[one-shot HSE06 on r²SCAN+rVV10 orbitals and geometries] t-HfO2 (101) slab in vacuum (P42/nmc, 5 cation layers), indexed on a 3.6 × 3.6 × 5.2 Å cell, with 5 H2O taken up on each face per 45 Å² cell (remark: not checked against measurements; it may have no barrier to the lower form; only metastable): energy relative to the bulk monoclinic (P21/c) phase and free H2O at 0 K = 33.3 meV per cation
[ωB97X-D3(BJ)] gaseous Ru(cod), name: (1,5-cyclooctadiene)ruthenium: Hirshfeld charge on the Ru atom = 0.34 e, Hirshfeld charge on the 1,5-cyclooctadiene ligand = -0.34 e
[B2GP-PLYP-D3(BJ)//ωB97X-D3(BJ)] the gas-phase dissociative ionization e⁻ + GeH2(iPr) → GeH2⁺ (as loosely held pieces) + iPr + 2 e⁻ (remark: not checked against measurements): thermochemical threshold energy at 0 K = 10.65 eV
[ωB97M-V//ωB97X-D3(BJ)] electron-impact dissociative attachment of ZrCl3(OCH2CF3) gas forming ZrCl2(OCH2CF3) and Cl⁻ (remark: not checked against measurements): thermochemical threshold energy at 0 K = 1.36 eV
[r2SCAN] polar orthorhombic (Pca21) ZrO2 with La on 6.25% of the cation sites and Nb on 6.25% of the cation sites, (001) film at +2% biaxial strain, one quasi-random Zr28La2Nb2O64 cell (remark: not checked against measurements): lattice constant a = 5.418 Å, lattice constant b = 5.211 Å, lattice constant c = 5.083 Å
[harmonic transition-state theory on rev-vdW-DF2] reaction RhCp(CO)2* → Rh(cyclo[CCHCHCHCH])(CO)2* + H* on Rh(111) precovered with 5.7 CO per nm², 1.57 nm² cell (remark: this method missed its lab check on clean surfaces' barriers; the barrier may be too high, as the path starts above the reactants' lowest state): log10 of the forward rate constant in s⁻¹ (200 °C) = 6.2, log10 of the forward rate constant in s⁻¹ (300 °C) = 7.3, log10 of the forward rate constant in s⁻¹ (400 °C) = 8.1, log10 of the backward rate constant in s⁻¹ (300 °C, per site at unit coverages) = 2.9, log10 of the reaction probability per collision from the gas (300 °C, if the layer doesn't block it) = 0.0
[B2GP-PLYP-D3(BJ)//ωB97X-D3(BJ)] the gas-phase dissociative ionization e⁻ + CuCl(N2) → Cu(N2)⁺ + Cl + 2 e⁻ (remark: not checked against measurements): thermochemical threshold energy at 0 K = 11.57 eV
[LAK on r²SCAN geometries] Ga2O3 in the amorphous state, O atom (bonded to 3 Ga at 1.84 to 1.94 Å) (the lower in coupling of 2 such), defect-free, quenched sample 4 (remark: such values missed their lab check; a learned potential made the glass): quadrupole coupling C_Q of ¹⁷O = 5.34 MHz
[r²SCAN+rVV10] vacancy-compensated Sc-doped Pca2₁ Hf0.5Zr0.5O2, Sc on 6.25% of cation sites and vacancies on 1.56% of O sites, stress-free, one quasi-random Hf15Zr15Sc2O63 cell, uniform polarization reversal with oxygen crossing the cation planes, through Pbcm: mean travel of the anions relative to the cations = 0.703 Å, effective charge of an anion over its travel = -2.02 e
[scalar-relativistic CCSD(T)] isolated neutral Xe–Pb atom pair, lowest electronic state found, relative to the separate atoms (remark: not checked against measurements; lacks spin-orbit coupling, which matters here): interaction energy (3.25 Å apart) = -0.048 eV
[rev-vdW-DF2] loss of one F atom from adsorbed SiClF2 to the surface, forming SiClF* and F*, on Si-terminated MoSi2(112) in the tetragonal phase (remark: this method missed its lab check; the saddle has no imaginary mode on a rigid slab): activation barrier from the adsorbed reactant = 0.39 eV
[r²SCAN+rVV10] SiH(NMe2)3 adsorbed on bare α-Al2O3(0001), coverage 0.73 per nm², intact: net Bader charge on the adsorbate = 0.01 e, vacuum level shift on adsorption = -1.24 eV
[scalar-relativistic r²SCAN] isolated neutral P–Fe atom pair, lowest electronic state found, spin-unrestricted: expectation value of S² (0.5 Å apart) = 3.75, expectation value of S² (0.6 Å apart) = 0.76, expectation value of S² (0.7 Å apart) = 3.76, expectation value of S² (0.8 Å apart) = 3.76, expectation value of S² (0.9 Å apart) = 0.77, expectation value of S² (1 Å apart) = 0.78
[ωB97M-V/SMD//B3LYP-D4] the third transition state in the aqueous cleavage of the Si-O bond of Si(OH)2F-OSi(OH)3 (a cluster model of SiO2) by H2SO4, 3 further explicit waters, etchant at 1 mol/L, its parts already together, associative path; at this point: Si-O breaks: Si-O Wiberg bond order (bond to the leaving group) = 0.19, intrinsic atomic orbital charge on the central Si = 1.97 e, intrinsic atomic orbital charge on the leaving O = -0.87 e
[optB88-vdW//r²SCAN+rVV10] amorphous SiO2 with 4.1 OH/nm², reaction O-H* + Mo(cht)(CO)3 → O-Mo(CO)3(cht·H)* (Mo(cht)(CO)3 = tricarbonyl(cycloheptatriene)molybdenum) at a full inhibitor layer of trimethoxy(propyl)silane (bound by Si(nPr)(OMe)3 + H* → SiC5H13O2* + CH4O; 2.8 per nm²), less one molecule per cell,, 1.45 nm² cell (remark: not checked against measurements; an unconfirmed saddle; one patch of a glass that a learned potential made; the slab has a lower form): transition-state energy (relative to the separated reactants) = 0.25 eV, activation barrier (from the adsorbed state) = 1.48 eV, shift of the transition-state energy by the inhibitor (inhibited less uninhibited surface, each at its best site) = 0.51 eV
[r²SCAN ΔSCF on r²SCAN+rVV10 geometries] bare hexagonal La2O3(0001), N atom (in C2H6N; bonded to 2 C, and to 2 La of the surface) of the adsorbed product of the step Hf(NMe2)4 → Hf(NMe2)3* + NMe2*, coverage 0.83 per nm² (remark: its lab check passed, but had no case like this; the product may have lower forms; a little less sure, as it converged slowly): core-level N 1s binding energy (from the vacuum level of the adsorbate-free surface, calibrated to one measured line) = 401.89 eV